HSE06 ΔSCF on r2SCAN+rVV10 geometries gives a surface F atom (bonded to Hf; 0.5 Å below the adsorbate-free surface's top heavy atom) beside intact adsorbed HF on fluorinated m-HfO2(-111) slab with 18.3 F atoms per nm² of surface (0.76 nm⁻² coverage) (remark: its lab check passed, but had no case like this; the surface is metastable, as it has a lower form; a bond of the surface opens) a core-level F 1s binding energy (from the vacuum level of the adsorbate-free surface, calibrated to one measured line) of 691.18 eV.
DD-PBE0 on HSE06 geometries gives iridium on the silicon site in low quartz (silica) (-2 charge state, S = 1/2, symmetry close to C1) a net spin on all the Ir atoms of 0.83 electrons, a net spin on all the O atoms of 0.17 electrons and a net spin on all the Si atoms of 0.00 electrons.
HSE06 ΔSCF on r2SCAN+rVV10 geometries gives an O atom (in C9H21O3Ti; bonded to C and Ti; accepting an H bond from O; one of 3 alike) of the adsorbed product of the step O-H* + Ti(OiPr)4 → O-Ti(OiPr)3* + iPrOH on hydroxylated α-Al2O3(0001), with 15.3 bridging OH per nm² (coverage 0.73 per nm²) (remark: not checked against measurements; the product may have lower forms) a core-level O 1s binding-energy shift (relative to O bonded to C and Ti in gaseous Ti(OiPr)4) of -1.49 eV.
rev-vdW-DF2 gives adsorbed O atom on CH2CHCH2-precovered Rh(211), CH2CHCH2 precoverage 2.8 × 10¹⁴ cm⁻² (A = 1.07 nm²) (remark: this method missed its lab check on clean surfaces; the layer rearranges into a higher form than its reference, and a lower one may exist) a formation energy (against H2O(g) and H2(g)) of 0.43 eV and a change in adsorption energy from the clean surface (positive if weaker) of 0.33 eV.